Simulation summary

InGaZnO4 (amorphous, quench rate = 270 K/ps), Zn atom (bonded to 4 O; 2.56 Å from the defect) at interstitial H (charge -1; as H on metal; nearest metals Ga at 1.7 Å, Zn at 1.8 Å, Zn at 2.6 Å, In at 3.0 Å and Ga at 3.1 Å) by r2SCAN meta-GGA (remark: such values missed their lab check; a learned potential made the glass; usually not the lowest form at this charge) → quadrupole coupling C_Q of ⁶⁷Zn 15.6 MHz, field-gradient asymmetry η 0.63